We ran r2SCAN+rVV10 on a 180° domain wall on the (100) plane of Pca2_1 HfO<sub>2</sub> (with the tetragonal pattern reversed and the polar layers in register, at +2% biaxial strain across the polar axis) (remark: not checked against measurements) and found that its domain wall energy is 348.9 mJ/m², its barrier for the whole wall to move one step with oxygen crossing the cation plane is 18.8 mJ/m², its wall polarization change ΔP, with oxygen crossing the cation layer is 141.3 μC/cm² and its wall-normal expansion is -10 pm.